Computed values

ordered Sn0.5Ge0.5Sb2Se4 in P2/m / DFT-PBE / density of states within about 0.4 eV of the Fermi level: 0.442 states/eV per atom
TaSiC2 in P3m1 / DFT-PBEsol / density of states within about 0.4 eV of the Fermi level: 0.302 states/eV per atom
SnTe2 in Fd-3m / DFT-PBE / density of states within about 0.4 eV of the Fermi level: 0.641 states/eV per atom
ordered W0.75Mo0.25Te2 in Pm / DFT (LDA) / density of states within about 0.4 eV of the Fermi level: 0.306 states/eV per atom